Computed values

Calculations on the Ca_Ga-V_Ga complex in β-Ga₂O₃ (No. 12) (on the Ga site with 4 O neighbours at a mean 1.84 Å and the Ga site with 6 O neighbours at a mean 2.00 Å, net spin 1 μB at charge +1 and 2 μB at charge 0) with r2SCAN meta-GGA (remark: the same atoms are lower as another defect; the spin is unsure; may be a broken-symmetry spin state; from an extrapolated curve; such values missed their lab check) yield a Franck–Condon relaxation energy in charge state +1 after a vertical transition from charge state 0 of 0.90 eV and a Huang–Rhys factor in charge state +1, starting from the geometry of charge state 0 of 25.
With ωB97M-V/SMD//B3LYP-D4 with no outer waters, we obtain for the aqueous [Ni(C₅H₇O₂)₂(H₂O)₂] complex (octahedral, triplet, ligand bound by 4 carbonyl O; ligand, in any protonation state: acetylacetonate) an IAO charge on Ni of 1.36 e, a mean intrinsic atomic orbital charge per acetylacetonate ligand of -0.76 e, a mean IAO partial charge on the H₂O ligands of 0.07 e, a partial charge on the most positive H atom from intrinsic atomic orbital analysis of 0.426 e and a Nα − Nβ on Ni of 1.75.
With DD-PBE0 on HSE06 geometries, we obtain for Os_Zr in monoclinic ZrO₂ (charge -1, spin 1/2, about C1 symmetry, nucleus: O with 3 Zr at 2.14 to 2.29 Å and 1 Os at 2.21 Å, 2.21 Å from the atom with the most spin) a ¹⁷O isotropic hyperfine coupling constant of -4.00 MHz, a uniaxial hyperfine constant b of the oxygen-17 nucleus (A∥ = a + 2b) of -2.29 MHz, a CQ(¹⁷O) of -2.50 MHz and a Voronoi spin population of the atom of 0.015 electrons.
Calculations on an O vacancy with added H and F near the interface of nitrided SiO2 on the polar faces of 4H-SiC (0.9 Å into the amorphous SiO2 from interface 1, the Si face, (0001), of 4H-SiC against nitrided SiO2) with r2SCAN meta-GGA (remark: one site in one model; not checked against measurements) yield a binding energy of H and F relative to the free atoms (positive = bound), charge +2 in initial and final configurations of 9.33 eV, a binding energy of H and F relative to the free atoms (positive = bound), charge +1 in initial and final configurations of 8.22 eV, a binding energy of H and F relative to the free atoms (positive = bound), charge 0 in initial and final configurations of 8.63 eV, a binding energy (positive if bound) relative to a free H atom and a free F atom (Fermi level at the VBM of 4H-SiC) of 9.07 eV, a binding energy (positive if bound) relative to a free H atom and a free F atom (Fermi level at mid-gap of 4H-SiC) of 8.63 eV and a binding energy (positive if bound) relative to a free H atom and a free F atom (Fermi level at the CBM of 4H-SiC) of 8.63 eV.
With r²SCAN+rVV10, we obtain for tetragonal P42/nmc ZrO₂ with Sr and Nb substituting 6.25% and 12.5% of the cations, respectively (stress-free, one quasi-random Zr26Nb4Sr2O64 cell) (remark: the tetragonal cell is distorted, and is tetragonal only on average) a density (ρ) of 5.906 g/cm^3 and an effective polar phonon frequency ω_eff of 230 cm-1.
With r²SCAN-D4//ωB97X-D3(BJ), we obtain for the gas-phase ion-pair formation e⁻ + Ni(allyl)(hfac) → Ni(hfac)⁻ + allyl⁺ + e⁻ (hfac: hexafluoroacetylacetonato) (remark: not checked against measurements; a ground state's spin is unsure) a thermochemical threshold Eth(0 K) of 9.54 eV.
With HSE06 hybrid DFT, we obtain for a Si dangling bond (backed by two N and one O) with added O near the interface of Si4O5N2 on Si(001) (4.1 Å into the amorphous Si4O5N2 from interface 1) (remark: one site in one model; the passivant also bonds to other atoms; its rebonding leaves an atom further out short of a bond) a spin-only total magnetic moment of the supercell, charge state -1 of 0.00 Bohr magnetons, a shortest bond length of the O atom, to Si, charge state -1 of 1.642 angstrom and an IAO partial charge on O (charge state -1) of -0.93 e.
With rev-vdW-DF2, we obtain for SiH₂ on Ru/Si-terminated RuSi(110) (CsCl type) with 14.4 F/nm² precoverage (0.97 nm² cell) (remark: the surface itself rearranges; the layer rearranges into a lower form than its reference; an adsorbed state may be short-lived; the layer has a lower arrangement that the search missed; the search may have missed a lower arrangement of the layer; may include a further rebuilding of the surface; the layer is metastable) a net QTAIM charge on the adsorbate of 0.59 e, a work function change upon adsorption, ΔΦ of -0.54 eV and a maximum harmonic vibrational wavenumber of the adsorbate of 2212 cm-1.
Calculations on a surface Ti atom (bonded to 5 N, and to C of the adsorbate; 0.1 Å above the adsorbate-free surface's top heavy atom) beside the adsorbed product of the step AlMe2(OiPr) → AlMe(OiPr)* + Me* on clean (100) surface of TiN (coverage 0.86 per nm²) with r²SCAN on r²SCAN+rVV10 geometries (remark: the program warned about the relaxation's electronic state; the product may have lower forms) yield a Bader atomic charge q(Ti) in the electronic ground state of 1.91 e and a Bader atomic charge q(Ti) in the core-hole final state, hole charge counted of 1.52 e.
Calculations on the reaction N(surface) + 3/2 F2(g) → 3 F(surface) + 1/2 N2(g) on AlN(0001) carrying 0.75 F per outermost Al atom, with 1.0 N/nm² each replaced by 3 F (1.00 nm² cell) with r²SCAN+rVV10 (remark: not checked against measurements; a rebuilt layer, which a real surface needn't reach; the polar slab has an unscreened field) yield a mean differential reaction energy over the range from zero to this coverage of -12.02 eV.
With RPBE//r²SCAN+rVV10, we obtain for the reaction ScBr2* + F* + SiBr4(g) → ScBr3* + SiFBr3(g) at a top Sc atom (originally bonded to 6 F) on sixfold-coordinated site on ScF₃(100) (1.62 nm² cell) (remark: not checked against measurements; a state may be metastable) a reaction energy of ligand uptake of 0.83 eV.
Calculations on the reaction F* + H* → HF(g) (recombinative desorption) at an adatom and the nearest rest atom (Ge-F and Sn-H) on Ge(111)-2×2 with adatoms, otherwise clean (1.66 nm² cell) with r²SCAN+rVV10 (remark: this method missed its lab check on barriers) yield an Ea of 1.19 eV and a reverse barrier from the adsorbed products of 0.66 eV.
Calculations on in-plane Th diffusion along the coincidence interface between Ir(111) and Si-terminated 3C-SiC(111) (matched at 4:3 surface cells, rotated by 30°, SiC strained by 1.9% and 1.9%) with r2SCAN meta-GGA (remark: this method missed its lab check; an idealized interface) yield an energy of substitutional Th relative to the lowest-energy Th configuration there of 0.00 eV and an E(Th_Ir + V_Ir pair) − E(most stable Th state there) of 0.33 eV.
Calculations on an O dangling bond (backed by three Hf) with added H near the interface of amorphous HfO2 on monolayer WS2 (1.5 Å into the amorphous HfO2 from interface 2) with HISS (remark: one site in one model; a lower structure may be missing; not checked against measurements) yield a ΔE_rxn for passivation against H₂ molecules at a mid-gap EF of monolayer WS₂ (negative exothermic) of -1.70 eV.
With RPBE//rev-vdW-DF2, we obtain for the reaction Ni(acac)2* → Ni(CH3C(O)CHC(CH2)O)(acac)* + H* on Al-terminated Ni2Al3(10-11) (acac: acetylacetonate) a transition-state energy relative to the adsorbed reactant of 0.98 eV and an apparent activation energy relative to the gas-phase reactant of -2.07 eV.
With PBEsol + Kubo-Greenwood, we obtain for randomly placed Ga atoms on Si sites in TiSi2 (Fddd) (11.9 per 100 lattice sites, or 18% of the Si sites, atoms at rest, averaged over directions) a ρ_res of 23.4 uOhm cm and a residual electrical resistivity normalized by defect concentration of 2.0 μΩ cm per % of sites.